{"compound": "triclinic Pr₂SiO₄(CN₂)", "space_group": "P1̄", "method": "r²SCAN", "per-atom electron population of the occupied Pr(5d) states": 1.2, "DOS-weighted average of E − E_VBM over occupied Pr 5d states [eV]": -3.55, "per-atom electron population of the occupied Si(3p) states": 0.8, "DOS-weighted average of E − E_VBM over occupied Si 3p states [eV]": -4.62, "per-atom electron population of the occupied C(2p) states": 1.9, "DOS-weighted average of E − E_VBM over occupied C 2p states [eV]": -4.54}
{"compound": "orthorhombic La₂CrSbO₇", "space_group": "Imma", "method": "r²SCAN+U", "electron mass parallel to the c-axis [mₑ]": 0.69, "m_e* along b [mₑ]": 0.71, "m_e*[100] [mₑ]": 1.4}